| Crystal | Space group | Theory | Result |
|---|---|---|---|
| orthorhombic BiSbS4 | Cmc2_1 | vdW-DF-cx | total magnetic moment per atom 0.00 μ_B/atom |
| Ac2AsN | P21/m | r2SCAN | incompressibility 62 GPa |